First-principles data

When Ga2AlN2Sb [Cm] is calculated with PET-OMAD-S (machine-learned potential), the Voigt–Reuss–Hill shear modulus is 46.67 GPa, the Young's modulus (Voigt–Reuss–Hill average) is 119.8 GPa, the Poisson's ratio (Hill) is 0.283, the longitudinal wave velocity of the polycrystalline aggregate is 5.187 km s⁻¹, the transverse wave speed cT in a polycrystalline solid is 2.854 km s⁻¹ and the Debye temperature from elastic constants is 381.7 K.
When cubic TaNbMoRh intermetallic [F-43m, cubic] is calculated with mBEEF, the enthalpy of formation is -0.30 eV atom⁻¹.
When hexagonal titanium cobalt germanide (TiCoGe) [P-62m, hexagonal] (under biaxial strain of +3.6% in the (0001) plane) is calculated with rVV10, the calculated bandgap energy is 0.00 eV.
When orthorhombic rubidium scandium chloride (RbSc₂Cl₇) [Cmmm, orthorhombic] is calculated with PET-MAD-S 1.6 (machine-learned potential), the lowest q = 0 optical phonon frequency ν_opt (minus sign if imaginary) is 48.46 1/cm.